Simulation summary

an adlayer of C6H6 on Si-terminated Mo3Si(110), 1.35 nm² cell by rev-vdW-DF2 → eΦ at an adsorbate coverage of 3.0 per nm² 4.21 eV, average Bader charge per adsorbate at a coverage of 3.0 nm⁻² -0.02 e
coherent epitaxial W film on Al(111), 2 ML by r²SCAN+rVV10 → work function 5.14 eV, minimum interatomic distance between the first monolayer and substrate Al 2.77 Å, absolute Hirshfeld spin moment per atom of the top layer 0.00 μB, d-band center of the top layer relative to the Fermi level 0.20 eV
cyclopentadienyl adsorbates on rhodium (111), in-plane cell area 1.01 nm² by rev-vdW-DF2 → eΦ at an adsorbate coverage of 1.0 per nm² 4.56 eV, average Bader charge per adsorbate at a coverage of 1.0 nm⁻² -0.13 e, eΦ at an adsorbate coverage of 2.0 per nm² 4.02 eV, average Bader charge per adsorbate at a coverage of 2.0 nm⁻² -0.21 e, eΦ at an adsorbate coverage of 3.0 per nm² 3.74 eV, average Bader charge per adsorbate at a coverage of 3.0 nm⁻² -0.28 e
acetylacetonate adsorbed on Ru(10$\bar{1}$5), 1.69 nm² cell, acac: acetylacetonate by rev-vdW-DF2 → eΦ at an adsorbate coverage of 0.6 per nm² 4.67 eV, average Bader charge per adsorbate at a coverage of 0.6 nm⁻² -0.77 e, eΦ at an adsorbate coverage of 1.2 per nm² 4.25 eV, average Bader charge per adsorbate at a coverage of 1.2 nm⁻² -0.74 e, eΦ at an adsorbate coverage of 1.8 per nm² 4.04 eV, average Bader charge per adsorbate at a coverage of 1.8 nm⁻² -0.79 e
an adlayer of (CH3)3CN on Mo(321), 1.67 nm² cell by rev-vdW-DF2 (remark: a forced packing, past saturation) → eΦ at an adsorbate coverage of 4.8 per nm² 3.22 eV, average Bader charge per adsorbate at a coverage of 4.8 nm⁻² -0.90 e, eΦ at an adsorbate coverage of 5.4 per nm² 3.23 eV, average Bader charge per adsorbate at a coverage of 5.4 nm⁻² -0.88 e
an adlayer of CH3C on N/Ti-terminated TiN(100), 1.07 nm² cell by rev-vdW-DF2 → eΦ at an adsorbate coverage of 7.5 per nm² 3.36 eV, average Bader charge per adsorbate at a coverage of 7.5 nm⁻² -0.21 e, eΦ at an adsorbate coverage of 8.4 per nm² 3.37 eV, average Bader charge per adsorbate at a coverage of 8.4 nm⁻² -0.21 e, eΦ at an adsorbate coverage of 9.3 per nm² 3.27 eV, average Bader charge per adsorbate at a coverage of 9.3 nm⁻² -0.20 e
SiH-covered Co(0001), in-plane cell area 0.85 nm² by rev-vdW-DF2 → eΦ at an adsorbate coverage of 14.1 per nm² 4.39 eV, average Bader charge per adsorbate at a coverage of 14.1 nm⁻² 0.23 e, eΦ at an adsorbate coverage of 15.3 per nm² 4.44 eV, average Bader charge per adsorbate at a coverage of 15.3 nm⁻² 0.21 e, eΦ at an adsorbate coverage of 18.8 per nm² 4.35 eV, average Bader charge per adsorbate at a coverage of 18.8 nm⁻² 0.13 e
initially bare Ni(111), after adsorbing 28.9 H per nm², 0.62 nm² cell by r²SCAN+rVV10 (remark: this method missed its lab check on level shifts) → work function 5.07 eV, Δφ vs. the unmodified surface 0.13 eV
an adlayer of NO on Al/Rh-terminated RhAl(110), 1.01 nm² cell by rev-vdW-DF2 → eΦ at an adsorbate coverage of 1.0 per nm² 5.28 eV, average Bader charge per adsorbate at a coverage of 1.0 nm⁻² -0.83 e, eΦ at an adsorbate coverage of 4.0 per nm² 5.20 eV, average Bader charge per adsorbate at a coverage of 4.0 nm⁻² -0.90 e, eΦ at an adsorbate coverage of 5.9 per nm² 4.95 eV, average Bader charge per adsorbate at a coverage of 5.9 nm⁻² -0.70 e
initially bare W(110), after adsorbing 3.5 H per nm², 0.85 nm² cell by RPBE//r²SCAN+rVV10 (remark: r2SCAN+rVV10 missed its lab check on level shifts) → work function 4.57 eV, Δφ vs. the unmodified surface -0.08 eV
pseudomorphic Au on bare TiN(100), 3 monolayers by r²SCAN+rVV10 → work function 5.03 eV, minimum interatomic distance between the first monolayer and substrate N 2.37 Å, Bader atomic charge averaged over the first layer -0.13 e, absolute Hirshfeld spin moment per atom of the top layer 0.00 μB, d-band center of the top layer relative to the Fermi level -3.50 eV
pseudomorphic Ni on W(110), 3 monolayers by r²SCAN+rVV10 → work function 4.57 eV, minimum interatomic distance between the first monolayer and substrate W 2.47 Å, Bader atomic charge averaged over the first layer -0.26 e, absolute Hirshfeld spin moment per atom of the top layer 0.90 μB, d-band center of the top layer relative to the Fermi level -1.50 eV
surface-bound SiF on the Si-terminated (112) plane of tetragonal-phase WSi$_{2}$, in-plane cell area 1.24 nm² by rev-vdW-DF2 (remark: lies above a mixture of thinner and denser layers in rev-vdW-DF2; may be far too high, as forms that rebuild the surface were set aside) → eΦ at an adsorbate coverage of 6.4 per nm² 5.80 eV, average Bader charge per adsorbate at a coverage of 6.4 nm⁻² 0.01 e
N adatoms on the Al-terminated (110) surface of γ-TiAl, in-plane cell area 1.37 nm² by rev-vdW-DF2 (remark: the surface itself rearranges; may be far too high, as forms that rebuild the surface were set aside) → eΦ at an adsorbate coverage of 14.6 per nm² 3.92 eV
osmium (P6$_{3}$/mmc), freestanding NW (wire axis ∥ [10$\bar{1}$0], D = 1.16 nm), 36 atoms per unit cell by r2SCAN (remark: this method missed its lab check on elements' work functions; magnetic here, unlike the bulk, perhaps spuriously) → work function 4.78 eV
TiSi2 (Fddd), free-standing 1.07 nm thick (001) film, with a the shortest axis and c the longest, 5 atomic layers by RPBE on rescaled r²SCAN geometries (remark: this method missed its lab check on elements' work functions) → work function 3.56 eV
bare Ir(111) following nitrogen adsorption, 7.9 × 10¹⁴ cm⁻² N added, surface area of 0.76 nm² per cell by rev-vdW-DF2//r²SCAN+rVV10 (remark: r2SCAN+rVV10 missed its lab check on level shifts) → work function 6.30 eV, Δφ vs. the unmodified surface 0.54 eV
IrSi (Pnma), free-standing 0.42 nm thick (101) film, 6 atomic layers, both faces Ir-terminated and cut 0.21 Å above the next Si layer by PBEsol on rescaled r²SCAN geometries (remark: this method missed its lab check on elements' work functions; partly reconstructed from the ideal cut) → work function 5.10 eV
O-covered CoAl(110) surface with Al/Co termination (atomic O adlayer), in-plane cell area 0.91 nm² by rev-vdW-DF2 (remark: the surface itself rearranges; at best metastable in rev-vdW-DF2; lies above a mixture of thinner and denser layers in rev-vdW-DF2) → eΦ at an adsorbate coverage of 14.3 per nm² 5.56 eV, average Bader charge per adsorbate at a coverage of 14.3 nm⁻² -1.47 e
single W atom on S-deficient freestanding monolayer 1H-NbS$_{2}$, one S atom removed from the top surface, adatom arriving from the upper side, at its relaxed position, 47-atom periodic layer by rev-vdW-DF2 → work function on the side with the atom 5.80 eV
rhodium monosilicide (Pnma), freestanding NW (wire axis ∥ [010], D = 1.06 nm), modeled as a periodic Rh$_{10}$Si$_{10}$ cell of 20 atoms by PBEsol on rescaled r²SCAN geometries (remark: this method missed its lab check on elements' work functions; partly reconstructed from the ideal cut) → work function 4.55 eV
bare Al(111) following oxygen adsorption, 7.3 × 10¹⁴ cm⁻² O added, surface area of 0.83 nm² per cell by RPBE//r²SCAN+rVV10 (remark: r2SCAN+rVV10 missed its lab check on level shifts) → work function 4.09 eV, Δφ vs. the unmodified surface 0.07 eV
Mo$_{3}$Al (Pm$\bar{3}$n), substrate-free layer, 0.19 nm thick, parallel to the (100) plane, 1 atomic layer, both faces Al/Mo-terminated by r2SCAN (remark: this method missed its lab check on elements' work functions; magnetic here, unlike the bulk, perhaps spuriously) → work function 4.09 eV
an adlayer of acac on Cu(111), 0.9 nm² cell, acac: acetylacetonate by rev-vdW-DF2 → eΦ at an adsorbate coverage of 1.1 per nm² 3.99 eV, average Bader charge per adsorbate at a coverage of 1.1 nm⁻² -0.70 e, eΦ at an adsorbate coverage of 2.2 per nm² 3.31 eV, average Bader charge per adsorbate at a coverage of 2.2 nm⁻² -0.73 e, eΦ at an adsorbate coverage of 3.3 per nm² 3.10 eV, average Bader charge per adsorbate at a coverage of 3.3 nm⁻² -0.73 e